First-principles data

Formula; Symmetry; Case; Method; Workfunction [eV]
Ir6BeGa4Al (40-1) surface; C2/m, No. 12; -; r²SCAN; 5.10
Ni4ZnGa3Pb (001) surface; P4/nmm, No. 129; non-spin-polarized; GGA-PBEsol; 3.97
Mg2Zr3N5 (001) surface; I4/mmm, No. 139; -; GGA-PBEsol; 2.69
CuSiP2; I-42d; (101) surface; r²SCAN; 5.10
Sr2Gd5Sb3Te4 (001) surface; I4/mmm, No. 139; -; r²SCAN; 2.19
La3Tm2Ru2 (111) surface; C2/c, No. 15; -; r²SCAN; 2.63
Zr4N5 (100) surface; I4/m, No. 87; -; r²SCAN; 2.26
Fe2Co (10-14) surface; P-3m1, No. 164; -; r²SCAN; 4.20
Rh2InAl; P4/mmm; (001) surface; r²SCAN; 3.90
W2FeNiB2 (120) surface; Pmn2_1, No. 31; -; r²SCAN; 4.98
NbVC2 (10-14) surface; R-3m, No. 166; -; r²SCAN; 3.94
WSi2P2 (10-11) surface; P6_3/mmc, No. 194; -; r²SCAN; 4.82